{"formula": "low-density amorphous InGaZnO4 (4.75 g/cm³)", "case": "In atom (neighbours O at 2.09, 2.13, 2.20, 2.25, 2.30 and 2.44 Å; nearest metal Zn at 2.88 Å; 3.87 Å from the defect) at an O vacancy (charge +1; the missing O was bonded to 1 In and 3 Zn; nearest metals In at 2.1 Å, Zn at 2.1 Å, Zn at 2.4 Å, Zn at 3.0 Å and Zn at 3.1 Å)", "xc": "LAK on r2SCAN geometries", "remark": "a learned potential made the glass; it may ionize in a larger cell; this form is never the stable one in HSE06", "atomic s spin population ρs in the PAW sphere [electrons]": 0.004, "l = 1 projected spin population in the atom's PAW augmentation sphere [electrons]": -0.001, "d-projected spin population within the atomic PAW sphere [electrons]": 0.000}